1. orthorhombic V5WMn6 (Cmmm, #65): r2SCAN mean Bader charge on vanadium atoms 0.64 e, mean Bader charge on tungsten atoms -0.44 e, mean Bader charge on manganese atoms -0.46 e
2. Ba3Pt2Au3 (Cmcm): r2SCAN mean Bader charge on barium atoms 1.35 e, mean Bader charge on platinum atoms -0.94 e, mean Bader charge on gold atoms -0.73 e
3. cubic AuIn7 (Fm-3m, #225): r2SCAN mean Bader charge on gold atoms -0.72 e, mean Bader charge on indium atoms 0.10 e
4. monoclinic YAc2MoO6 (P21/c, #14): r2SCAN+U mean Bader charge on yttrium atoms 2.17 e, mean Bader charge on actinium atoms 2.25 e, mean Bader charge on molybdenum atoms 1.92 e, mean Bader charge on oxygen atoms -1.43 e
5. tetragonal Sr2GaO3Br (P4/nmm, #129): r2SCAN+rVV10 mean Bader charge on strontium atoms 1.58 e, mean Bader charge on gallium atoms 1.90 e, mean Bader charge on oxygen atoms -1.43 e, mean Bader charge on bromine atoms -0.78 e
6. monoclinic RbCuFe(PO4)2 (P21/c, #14): r2SCAN+U mean Bader charge on rubidium atoms 0.90 e, mean Bader charge on copper atoms 1.27 e, mean Bader charge on iron atoms 2.07 e, mean Bader charge on phosphorus atoms 3.87 e, mean Bader charge on oxygen atoms -1.50 e
7. triclinic C10H14CuN2O6Se (P-1, #2): r2SCAN+rVV10 mean Bader charge on nitrogen atoms -1.32 e, mean Bader charge on hydrogen atoms 0.34 e, mean Bader charge on copper atoms 1.19 e, mean Bader charge on carbon atoms 0.19 e, mean Bader charge on oxygen atoms -1.21 e, mean Bader charge on selenium atoms 2.02 e
8. monoclinic NaHfVSe4 (Cm, #8): r2SCAN+rVV10 mean Bader charge on sodium atoms 0.86 e, mean Bader charge on hafnium atoms 2.10 e, mean Bader charge on vanadium atoms 1.42 e, mean Bader charge on selenium atoms -1.09 e
9. triclinic RbSb2(PO4)(SO4)2 (P-1, #2): r2SCAN mean Bader charge on rubidium atoms 0.92 e, mean Bader charge on antimony atoms 2.16 e, mean Bader charge on phosphorus atoms 3.91 e, mean Bader charge on sulfur atoms 4.05 e, mean Bader charge on oxygen atoms -1.44 e
10. cubic Cr3S4 (Fd-3m, #227): r2SCAN mean Bader charge on chromium atoms 1.33 e, mean Bader charge on sulfur atoms -1.00 e
11. C12H8CdN4O2 (P21/c): r2SCAN+rVV10 mean Bader charge on cadmium atoms 1.31 e, mean Bader charge on carbon atoms 0.41 e, mean Bader charge on oxygen atoms -1.24 e, mean Bader charge on nitrogen atoms -1.10 e, mean Bader charge on hydrogen atoms 0.08 e
12. monoclinic Rb5Zr4F21 (P21, #4): r2SCAN mean Bader charge on rubidium atoms 0.93 e, mean Bader charge on zirconium atoms 2.87 e, mean Bader charge on fluorine atoms -0.77 e
13. tetragonal V2FeCoIr2Al2 (P-4m2, #115): r2SCAN mean Bader charge on vanadium atoms 1.19 e, mean Bader charge on iron atoms -0.31 e, mean Bader charge on cobalt atoms -0.50 e, mean Bader charge on iridium atoms -2.82 e, mean Bader charge on aluminum atoms 2.04 e
14. monoclinic Y2Co2In (C2/c, #15): r2SCAN mean Bader charge on yttrium atoms 1.53 e, mean Bader charge on cobalt atoms -1.12 e, mean Bader charge on indium atoms -0.82 e
15. orthorhombic K2Fe4Cm2O11 (Cmmm, #65): r2SCAN+U mean Bader charge on potassium atoms 0.83 e, mean Bader charge on iron atoms 1.89 e, mean net atomic charge of curium from Bader analysis 2.19 e, mean Bader charge on oxygen atoms -1.24 e
16. monoclinic Rb2CuI3 (C2/c, #15): r2SCAN+rVV10 mean Bader charge on rubidium atoms 0.83 e, mean Bader charge on copper atoms 0.32 e, mean Bader charge on iodine atoms -0.66 e
17. triclinic ZnVSF5 (P-1, #2): r2SCAN+U mean Bader charge on zinc atoms 1.38 e, mean Bader charge on vanadium atoms 2.31 e, mean Bader charge on sulfur atoms -0.18 e, mean Bader charge on fluorine atoms -0.70 e
18. YAuIn2 (P4/mmm): r2SCAN mean Bader charge on yttrium atoms 1.60 e, mean Bader charge on gold atoms -1.21 e, mean Bader charge on indium atoms -0.19 e
19. orthorhombic Ba5IrBi2 (Pnma, #62): r2SCAN+rVV10 mean Bader charge on barium atoms 1.12 e, mean Bader charge on iridium atoms -1.98 e, mean Bader charge on bismuth atoms -1.80 e
20. cubic MgTiRhZn (F-43m, #216): r2SCAN mean Bader charge on magnesium atoms 1.58 e, mean Bader charge on titanium atoms 1.34 e, mean Bader charge on rhodium atoms -2.10 e, mean Bader charge on zinc atoms -0.82 e
21. tetragonal ScVRu2 (P4/mmm, #123): r2SCAN mean Bader charge on scandium atoms 1.49 e, mean Bader charge on vanadium atoms 1.15 e, mean Bader charge on ruthenium atoms -1.32 e
22. hexagonal Al3BC3 (P63/mmc, #194): r2SCAN mean Bader charge on aluminum atoms 2.40 e, mean Bader charge on boron atoms 1.95 e, mean Bader charge on carbon atoms -3.04 e
23. Na2RaSi2O6 (P21): r2SCAN mean Bader charge on sodium atoms 0.88 e, mean Bader charge on radium atoms 1.68 e, mean Bader charge on silicon atoms 3.30 e, mean Bader charge on oxygen atoms -1.67 e
24. monoclinic YScO2(O2) (Cm, #8): r2SCAN mean Bader charge on yttrium atoms 2.22 e, mean Bader charge on scandium atoms 2.11 e, mean Bader charge on oxygen atoms -1.08 e